Calculated properties

Nb6PdGa (Pm-3), neutral Pd-on-Ga antisite, 32-atom cell, from the pure elements / DFT (PBEsol) / formation energy E_f -0.12 eV